Computed values

* MoIrNi in P2₁/m, #11, (001) in-plane biaxial strain of -1.5%, no out-of-plane cell relaxation: r²SCAN mean distance to the closest neighbouring atom 2.562 angstrom, minimum first-shell distance around Ni 2.555 angstrom, d_max from Ni to its first coordination shell 2.777 angstrom
* Rb₂CoF₄ in I4/mmm, #139, +2% axial strain along [110] at fixed cross-section: r²SCAN mean distance to the closest neighbouring atom 2.264 angstrom, minimum first-shell distance around Rb 2.844 angstrom, d_max from Rb to its first coordination shell 2.979 angstrom
* RbAgC2 in P42/mmc, on the lattice of CsAgC2: HSE06 mean distance to the closest neighbouring atom 2.007 angstrom, average distance from the Rb site to its 8 nearest neighbors 3.521 angstrom
* Ca₂Ni₃As in R3̄m, #166, applied [0001]–[112̄0] shear of +1.2%: r²SCAN mean distance to the closest neighbouring atom 2.672 angstrom, minimum first-shell distance around As 2.519 angstrom, d_max from As to its first coordination shell 2.544 angstrom
* Ni₃Pd₂Al in C2/m, #12, lattice parameters set to Ni₃Cu₂Al values: r²SCAN mean distance to the closest neighbouring atom 2.404 angstrom, average distance from the Pd site to its 14 nearest neighbors 2.598 angstrom
* AgIn3Sb3 in Fmm2, on the lattice of CuIn3Sb3: PBEsol mean distance to the closest neighbouring atom 3.066 angstrom, average distance from the Ag site to its 12 nearest neighbors 3.028 angstrom
* trigonal GST147, applied [0001]–[11̄00] shear of +4.5%: r2SCAN+rVV10 mean distance to the closest neighbouring atom 2.989 angstrom, minimum first-shell distance around Te 2.954 angstrom, d_max from Te to its first coordination shell 3.181 angstrom
* Fe₄Co₂SiGe in P4̄m2, #115, applied [001]–[100] shear of +2.25%: r²SCAN mean distance to the closest neighbouring atom 2.402 angstrom, minimum first-shell distance around Fe 2.396 angstrom, d_max from Fe to its first coordination shell 2.874 angstrom
* GeSi₅ in P3̄m1, #164, +2% axial strain along [0001] at fixed cross-section: r²SCAN mean distance to the closest neighbouring atom 2.382 angstrom, minimum first-shell distance around Si 2.375 angstrom, d_max from Si to its first coordination shell 2.430 angstrom
* AlTaO4 in P1, on the lattice of GaTaO4: r²SCAN mean distance to the closest neighbouring atom 1.906 angstrom, average distance from the Al site to its 6 nearest neighbors 1.989 angstrom
* ZrTaSnS₆ in Cm, #8, (001) in-plane biaxial strain of +1%, no out-of-plane cell relaxation: r2SCAN+D3(BJ) mean distance to the closest neighbouring atom 2.503 angstrom, minimum first-shell distance around Sn 2.563 angstrom, d_max from Sn to its first coordination shell 2.638 angstrom
* Ag₂WBr₆ in R3̄, #148, (0001) in-plane biaxial strain of +1.5%, no out-of-plane cell relaxation: r2SCAN+rVV10 mean distance to the closest neighbouring atom 2.586 angstrom, minimum first-shell distance around Br 2.525 angstrom, d_max from Br to its first coordination shell 2.981 angstrom